DFT results

Within r2SCAN+rVV10, RuLaSi3 (I4mm, no. 107) is found to have a ΔHf of -0.74 eV per atom.
Within r2SCAN, GaCo4Ge3 (R3, no. 146) (spin polarization neglected) is found to have a ΔHf of -0.05 eV per atom.
AlU8Sb8Te7 (I4mm, no. 107) was studied in r2SCAN+rVV10, where its ΔHf equals -0.77 eV per atom.
Within r2SCAN, Cu2SmSi2 (I4/mmm, no. 139) is found to have a ΔHf of -0.64 eV per atom.